Calculated properties

- calcium iron palladium hydride (Ca2FePdH6) (space group Fm-3m, no. 225), temperature: 600, doping: 21: r2SCAN's bands with HSE06's correction to the gap (with spin-orbit coupling) calculated band gap (+) or band overlap (−) with spin–orbit coupling 1.50 eV